DFT results

r2SCAN gives a (010) film of AgOF (about 10 Å thick (on the ordered crystal's own axes), with Au for the outermost Ag) an electron affinity of 5.95 eV.

r2SCAN gives Ba2CuBiO6 in I4/mmm a calculated gap between filled and empty levels of 0.000 eV.

HSE06 gives Cs2CrF6 in Fm-3m a net moment of 0.22 μB per atom.

LDA predicts that ScSbS2 in C2/c (remark: doubtful: it includes the strain energy of another functional's geometry) has an energy of formation of -1.29 eV per atom.